Computed values

Hg4SSe3 (space group P-4m2) by PET-MAD-S 1.6 (machine-learned potential) -> lowest q = 0 optical phonon frequency ν_opt (minus sign if imaginary) 18.95 cm⁻¹
GaCdPdBa (space group #160), on the lattice of BaPdInGa by PET-MAD-S 1.6 (machine-learned potential) -> lowest q = 0 optical phonon frequency ν_opt (minus sign if imaginary) 64.64 cm⁻¹
Al2In2PAs3 (space group #156) by DFT (r2SCAN) -> lowest q = 0 optical phonon frequency ν_opt (minus sign if imaginary) 43.33 cm⁻¹
ScYO4 (space group #8), at 3 GPa by DFT (PBEsol) -> lowest q = 0 optical phonon frequency ν_opt (minus sign if imaginary) 166.3 cm⁻¹
Mg3SnSe4 (space group I-42m) by DFT (PBEsol) -> lowest q = 0 optical phonon frequency ν_opt (minus sign if imaginary) 45.06 cm⁻¹, one-third of the trace of the high-frequency dielectric tensor 6.325, n∞ (orientational average) 2.515, birefringence Δn (ne − no) -0.098
Ta2W2Co (space group I4/mmm) by DFT (PBEsol) (remark: not the ground state) -> lowest q = 0 optical phonon frequency ν_opt (minus sign if imaginary) 93.34 cm⁻¹
1T-Gd2CCl2 by r2SCAN+D3(BJ) -> lowest q = 0 optical phonon frequency ν_opt (minus sign if imaginary) 84.21 cm⁻¹
Ti3CuRh2 (space group #65) by hybrid DFT (HSE06) -> lowest q = 0 optical phonon frequency ν_opt (minus sign if imaginary) -61.47 cm⁻¹
ZnBeTe2 (space group #31), +2.4% uniaxial strain along [001], other dimensions held by DFT (r2SCAN) -> lowest q = 0 optical phonon frequency ν_opt (minus sign if imaginary) 55.44 cm⁻¹, one-third of the trace of the high-frequency dielectric tensor 7.359, n∞ (orientational average) 2.713
PdBaSiGe2 (space group #107), +2% biaxial strain in the (100) plane by DFT (PBEsol) -> lowest q = 0 optical phonon frequency ν_opt (minus sign if imaginary) 103.3 cm⁻¹
orthorhombic In2Ba2O5, +2% biaxial strain in the (001) plane, other dimensions held by DFT (PBEsol) -> lowest q = 0 optical phonon frequency ν_opt (minus sign if imaginary) 73.99 cm⁻¹
IrTa8 (space group #139) by DFT (r2SCAN) -> lowest q = 0 optical phonon frequency ν_opt (minus sign if imaginary) 93.11 cm⁻¹